Simulation summary

r²SCAN+rVV10 run on charge-compensated Y/Ti co-doped polar orthorhombic HfO₂ (Pca2_1) with Y on 12.5% and Ti on 6.25% of cation sites and vacancies on 3.12% of O sites, stress-free, one quasi-random Hf26Y4Ti2O62 cell, single domain, axis 1 the long one and 3 along the polarization as counted from fluorite (remark: not checked against measurements; the polar phase is strongly distorted) finished: 33 component of the piezoelectric strain tensor d = -1.0 pm/V, 31 component of the piezoelectric strain tensor d = -1.0 pm/V, 32 component of the piezoelectric strain tensor d = -0.8 pm/V, 15 component of the piezoelectric strain tensor d = 0.2 pm/V, 24 component of the piezoelectric strain tensor d = 9.1 pm/V, thin-film piezoelectric coefficient d33,f along c, substrate-clamped = -1.60 pm/V
r²SCAN+rVV10 run on wurtzite Al₀.₆₇Sc₀.₃₃N co-doped with 4.17% C and 4.17% O on the anion sublattice, stress-free, one quasi-random Al32Sc16C2N44O2 cell, single domain (remark: this method missed its lab check) finished: 33 component of the piezoelectric strain tensor d = 21.9 pm/V, 31 component of the piezoelectric strain tensor d = -7.7 pm/V, 15 component of the piezoelectric strain tensor d = -2.4 pm/V, thin-film piezoelectric coefficient d33,f along c, substrate-clamped = 12.36 pm/V
hybrid DFT (HSE06) run on Pca2_1 ZrO₂:V with 12.5% V and 3.12% charge-compensating vacancies, both on the cation sublattice, stress-free, one quasi-random Zr27V4O64 cell, single domain, axis 1 the long one and 3 along the polarization as counted from fluorite (remark: not checked against measurements; the polar phase is strongly distorted; uncertain, as one strain is very soft) finished: 33 component of the piezoelectric strain tensor d = -3.6 pm/V, 31 component of the piezoelectric strain tensor d = -1.4 pm/V, 32 component of the piezoelectric strain tensor d = -12.4 pm/V, 15 component of the piezoelectric strain tensor d = -10.6 pm/V, 24 component of the piezoelectric strain tensor d = 14.0 pm/V
DFT-PBEsol run on AlN (wurtzite), Y content 25% of cation sites, stress-free, one quasi-random Al36Y12N48 cell, single domain (remark: the same calculation in r2SCAN+rVV10 missed its lab check) finished: 33 component of the piezoelectric strain tensor d = 14.7 pm/V, 31 component of the piezoelectric strain tensor d = -6.2 pm/V, 15 component of the piezoelectric strain tensor d = -5.2 pm/V, thin-film piezoelectric coefficient d33,f along c, substrate-clamped = 8.56 pm/V
DFT (r2SCAN) run on Pca21 Y:ZrO₂ (6.25% Y on the cation sublattice, 1.56% compensating V_O on the O sublattice, dopants filling adjacent (001) cation planes in sequence), stress-free, Zr30Y2O63 cell, single domain, axis 1 the long one and 3 along the polarization as counted from fluorite (remark: not checked against measurements) finished: 33 component of the piezoelectric strain tensor d = 0.1 pm/V, 31 component of the piezoelectric strain tensor d = -0.9 pm/V, 32 component of the piezoelectric strain tensor d = -4.2 pm/V, 15 component of the piezoelectric strain tensor d = -1.8 pm/V, 24 component of the piezoelectric strain tensor d = 13.9 pm/V, thin-film piezoelectric coefficient d33,f along c, substrate-clamped = -1.54 pm/V
DFT (LDA) run on Hf₀.₂₅Zr₀.₇₅O₂, polar orthorhombic phase (Pca21), stress-free, one quasi-random Zr24Hf8O64 cell, single domain, axis 1 the long one and 3 along the polarization as counted from fluorite (remark: not checked against measurements) finished: 33 component of the piezoelectric strain tensor d = -3.2 pm/V, 31 component of the piezoelectric strain tensor d = -0.9 pm/V, 32 component of the piezoelectric strain tensor d = -2.6 pm/V, 15 component of the piezoelectric strain tensor d = -1.9 pm/V, 24 component of the piezoelectric strain tensor d = 8.5 pm/V, thin-film piezoelectric coefficient d33,f along c, substrate-clamped = -4.45 pm/V
DFT-PBEsol run on Al-doped, O-deficient Pca2_1 HfO₂ with Al on 6.25% of cation sites and O vacancies on 1.56% (charge-compensating) plus 3.12% (uncompensated) of the O sites, stress-free, one quasi-random Hf30Al2O61 cell, single domain, axis 1 the long one and 3 along the polarization as counted from fluorite (remark: not checked against measurements) finished: 33 component of the piezoelectric strain tensor d = -1.9 pm/V, 31 component of the piezoelectric strain tensor d = -1.8 pm/V, 32 component of the piezoelectric strain tensor d = -1.5 pm/V, 15 component of the piezoelectric strain tensor d = -2.1 pm/V, 24 component of the piezoelectric strain tensor d = 11.0 pm/V, thin-film piezoelectric coefficient d33,f along c, substrate-clamped = -3.04 pm/V
DFT (LDA) run on Mg-Ta co-doped wurtzite GaN with 25% Mg and 12.5% Ta on the cation sites, stress-free, one quasi-random Ga30Mg12Ta6N48 cell, single domain (remark: the same calculation in r2SCAN+rVV10 missed its lab check) finished: 33 component of the piezoelectric strain tensor d = 7.8 pm/V, 31 component of the piezoelectric strain tensor d = -3.1 pm/V, 15 component of the piezoelectric strain tensor d = -3.8 pm/V, thin-film piezoelectric coefficient d33,f along c, substrate-clamped = 5.22 pm/V
DFT (LDA) run on wurtzite AlN with Sc on 50% of the cation sites, with the dopants confined to every second basal plane, stress-free, Al24Sc24N48 cell, single domain (remark: functionals disagree widely) finished: 33 component of the piezoelectric strain tensor d = 40.6 pm/V, thin-film piezoelectric coefficient d33,f along c, substrate-clamped = 14.29 pm/V
hybrid DFT (HSE06) run on wurtzite Al₀.₆₇Sc₀.₃₃N with 6.25% Mg on the cation sublattice compensated by V_N on 2.08% of N sites, stress-free, one quasi-random Al29Sc16Mg3N47 cell, single domain (remark: the same calculation in r2SCAN+rVV10 missed its lab check) finished: 33 component of the piezoelectric strain tensor d = 28.1 pm/V, 31 component of the piezoelectric strain tensor d = -9.7 pm/V, 15 component of the piezoelectric strain tensor d = -2.6 pm/V, thin-film piezoelectric coefficient d33,f along c, substrate-clamped = 14.74 pm/V
DFT-PBEsol run on Hf₀.₅Zr₀.₅O₂ (polar orthorhombic Pca2₁) doped with Sr on 3.12% of the cation sublattice and charge-balanced by vacancies on 1.56% of O sites, stress-free, one quasi-random Zr16Hf15SrO63 cell, single domain, axis 1 the long one and 3 along the polarization as counted from fluorite (remark: not checked against measurements) finished: 33 component of the piezoelectric strain tensor d = -2.3 pm/V, 31 component of the piezoelectric strain tensor d = -1.9 pm/V, 32 component of the piezoelectric strain tensor d = -3.0 pm/V, 15 component of the piezoelectric strain tensor d = -2.9 pm/V, 24 component of the piezoelectric strain tensor d = 7.9 pm/V, thin-film piezoelectric coefficient d33,f along c, substrate-clamped = -3.88 pm/V
DFT (r2SCAN) run on ZnO (wurtzite), Ca content 8.33% of cation sites, stress-free, one quasi-random Zn44Ca4O48 cell, single domain (remark: the same calculation in r2SCAN+rVV10 missed its lab check) finished: 33 component of the piezoelectric strain tensor d = 17.0 pm/V, 31 component of the piezoelectric strain tensor d = -7.8 pm/V, 15 component of the piezoelectric strain tensor d = -12.6 pm/V, thin-film piezoelectric coefficient d33,f along c, substrate-clamped = 7.74 pm/V
DFT (LDA) run on charge-compensated Al/Sc co-doped polar orthorhombic Hf₀.₅Zr₀.₅O₂ (Pca2_1) with Al on 6.25% and Sc on 6.25% of cation sites and vacancies on 3.12% of O sites, stress-free, one quasi-random Hf14Zr14Al2Sc2O62 cell, single domain, axis 1 the long one and 3 along the polarization as counted from fluorite (remark: not checked against measurements; a more distorted form of the stress-free polar phase is lower; uncertain, as one strain is very soft) finished: 33 component of the piezoelectric strain tensor d = -4.2 pm/V, 31 component of the piezoelectric strain tensor d = 0.3 pm/V, 32 component of the piezoelectric strain tensor d = -3.3 pm/V, 15 component of the piezoelectric strain tensor d = -1.0 pm/V, 24 component of the piezoelectric strain tensor d = 15.1 pm/V
hybrid DFT (HSE06) run on Pca2₁ Hf₀.₅Zr₀.₅O₂ with 6.25% Ce on the cation sites, stress-free, one quasi-random Hf15Zr15Ce2O64 cell, single domain, axis 1 the long one and 3 along the polarization as counted from fluorite (remark: not checked against measurements) finished: 33 component of the piezoelectric strain tensor d = -1.8 pm/V, 31 component of the piezoelectric strain tensor d = -4.1 pm/V, 32 component of the piezoelectric strain tensor d = -2.0 pm/V, 15 component of the piezoelectric strain tensor d = -3.6 pm/V, 24 component of the piezoelectric strain tensor d = 6.5 pm/V, thin-film piezoelectric coefficient d33,f along c, substrate-clamped = -3.54 pm/V
DFT (LDA) run on polar Pca2₁ phase of HfO₂ with 12.5 cat.% In and 12.5 cat.% Ta, stress-free, one quasi-random Hf24In4Ta4O64 cell, single domain, axis 1 the long one and 3 along the polarization as counted from fluorite (remark: not checked against measurements) finished: 33 component of the piezoelectric strain tensor d = -2.7 pm/V, 31 component of the piezoelectric strain tensor d = -3.3 pm/V, 32 component of the piezoelectric strain tensor d = -1.2 pm/V, 15 component of the piezoelectric strain tensor d = -2.5 pm/V, 24 component of the piezoelectric strain tensor d = 7.4 pm/V, thin-film piezoelectric coefficient d33,f along c, substrate-clamped = -4.11 pm/V
r²SCAN+rVV10 run on AlN (wurtzite), Yb content 25% of cation sites, stress-free, one quasi-random Al36Yb12N48 cell, single domain (remark: this method missed its lab check) finished: 33 component of the piezoelectric strain tensor d = 12.7 pm/V, 31 component of the piezoelectric strain tensor d = -5.2 pm/V, 15 component of the piezoelectric strain tensor d = -3.6 pm/V, thin-film piezoelectric coefficient d33,f along c, substrate-clamped = 7.73 pm/V
DFT-PBEsol run on AlN (wurtzite), In content 8.33% of cation sites, stress-free, one quasi-random Al44In4N48 cell, single domain (remark: the same calculation in r2SCAN+rVV10 missed its lab check) finished: 33 component of the piezoelectric strain tensor d = 5.9 pm/V, 31 component of the piezoelectric strain tensor d = -2.5 pm/V, 15 component of the piezoelectric strain tensor d = -3.5 pm/V, thin-film piezoelectric coefficient d33,f along c, substrate-clamped = 4.32 pm/V
DFT (LDA) run on wurtzite Al0.75Sc0.25N with Zn on 12.5% of the cation sites and compensating vacancies on 4.17% of the N sites, stress-free, one quasi-random Al30Sc12Zn6N46 cell, single domain (remark: the same calculation in r2SCAN+rVV10 missed its lab check) finished: 33 component of the piezoelectric strain tensor d = 28.0 pm/V, 31 component of the piezoelectric strain tensor d = -9.5 pm/V, 15 component of the piezoelectric strain tensor d = -2.9 pm/V, thin-film piezoelectric coefficient d33,f along c, substrate-clamped = 15.36 pm/V
r²SCAN+rVV10 run on wurtzite AlN with Hf on 2.08% of the cation sites and C on 2.08% of the anion sites, stress-free, one quasi-random Al47HfCN47 cell, single domain (remark: this method missed its lab check) finished: 33 component of the piezoelectric strain tensor d = 6.1 pm/V, 31 component of the piezoelectric strain tensor d = -2.4 pm/V, 15 component of the piezoelectric strain tensor d = -2.4 pm/V, thin-film piezoelectric coefficient d33,f along c, substrate-clamped = 4.70 pm/V
hybrid DFT (HSE06) run on wurtzite AlN with Lu on 25% of the cation sites, stress-free, one quasi-random Al36Lu12N48 cell, single domain (remark: the same calculation in r2SCAN+rVV10 missed its lab check) finished: 33 component of the piezoelectric strain tensor d = 12.8 pm/V, 31 component of the piezoelectric strain tensor d = -5.2 pm/V, 15 component of the piezoelectric strain tensor d = -3.3 pm/V, thin-film piezoelectric coefficient d33,f along c, substrate-clamped = 7.81 pm/V
r²SCAN+rVV10 run on polar Pca2₁ phase of HfO₂ with 3.12 cat.% Gd and 3.12 cat.% Ta, stress-free, one quasi-random Hf30GdTaO64 cell, single domain, axis 1 the long one and 3 along the polarization as counted from fluorite (remark: not checked against measurements) finished: 33 component of the piezoelectric strain tensor d = -2.2 pm/V, 31 component of the piezoelectric strain tensor d = -2.8 pm/V, 32 component of the piezoelectric strain tensor d = -1.8 pm/V, 15 component of the piezoelectric strain tensor d = -2.4 pm/V, 24 component of the piezoelectric strain tensor d = 6.8 pm/V, thin-film piezoelectric coefficient d33,f along c, substrate-clamped = -3.66 pm/V
hybrid DFT (HSE06) run on Hf₀.₅Zr₀.₅O₂ (polar orthorhombic Pca2₁) doped with Ca on 6.25% of the cation sublattice and charge-balanced by vacancies on 3.12% of O sites, stress-free, one quasi-random Hf15Zr15Ca2O62 cell, single domain, axis 1 the long one and 3 along the polarization as counted from fluorite (remark: not checked against measurements) finished: 33 component of the piezoelectric strain tensor d = -1.0 pm/V, 31 component of the piezoelectric strain tensor d = -2.3 pm/V, 32 component of the piezoelectric strain tensor d = -2.7 pm/V, 15 component of the piezoelectric strain tensor d = -3.2 pm/V, 24 component of the piezoelectric strain tensor d = 6.0 pm/V, thin-film piezoelectric coefficient d33,f along c, substrate-clamped = -2.48 pm/V
DFT-PBEsol run on polar orthorhombic (Pca21) HfO2 with Sc on 12.5% of the cation sites and Ta on 12.5% of the cation sites, stress-free, one quasi-random Hf24Sc4Ta4O64 cell, single domain, axis 1 the long one and 3 along the polarization as counted from fluorite (remark: not checked against measurements) finished: 33 component of the piezoelectric strain tensor d = -1.8 pm/V, 31 component of the piezoelectric strain tensor d = -3.7 pm/V, 32 component of the piezoelectric strain tensor d = -1.9 pm/V, 15 component of the piezoelectric strain tensor d = -3.5 pm/V, 24 component of the piezoelectric strain tensor d = 7.7 pm/V, thin-film piezoelectric coefficient d33,f along c, substrate-clamped = -3.51 pm/V
DFT (LDA) run on polar orthorhombic (Pca21) Hf0.25Zr0.75O2 with Ge on 3.12% of the cation sites, stress-free, one quasi-random Zr24Hf7GeO64 cell, single domain, axis 1 the long one and 3 along the polarization as counted from fluorite (remark: not checked against measurements) finished: 33 component of the piezoelectric strain tensor d = -3.1 pm/V, 31 component of the piezoelectric strain tensor d = -1.7 pm/V, 32 component of the piezoelectric strain tensor d = -2.6 pm/V, 15 component of the piezoelectric strain tensor d = -2.5 pm/V, 24 component of the piezoelectric strain tensor d = 9.7 pm/V, thin-film piezoelectric coefficient d33,f along c, substrate-clamped = -4.60 pm/V